an O vacancy holding two H in amorphous InGaZnO4, mean over sites by HSE06 (relaxed in HSE06) + transition-state theory with r²SCAN prefactors (remark: a learned potential made the glass; not checked against measurements; a larger cell would probably lower r2SCAN's barrier at some sites) => log₁₀(k/s⁻¹), 2 M–H → H2 via the lowest barrier, charge state 0, 100 °C -3.8, log₁₀(k/s⁻¹), 2 M–H → H2 via the lowest barrier, charge state 0, 250 °C 1.1, log₁₀(k/s⁻¹), 2 M–H → H2 via the lowest barrier, charge state 0, 400 °C 3.8